According to r²SCAN, fcc Ca (Fm-3m) has a density of states N(E) averaged over approximately EF ± 0.4 eV of 1.040 states/eV per atom. According to GGA-PBEsol, Mn(Sb)⁰ in tetragonal CuMnSb (#119) (24-atom cell) has a density of states N(E) averaged over approximately EF ± 0.4 eV of 0.468 states/eV per atom, a spin polarization near EF of -14.22 %, a net spin magnetisation per cell of 4.354 μB and a max. atomic spin moment ms of 3.793 μB.